rev-vdW-DF2 predicts that CH2NCH adsorbed on Pt(111) has a nearest surface Pt distance from adsorbate C of 2.05 angstrom, a nearest surface Pt distance from adsorbate N of 2.04 angstrom, a longest C-H bond length in the adsorbate of 1.10 angstrom and a longest C-N bond length in the adsorbate of 1.42 angstrom.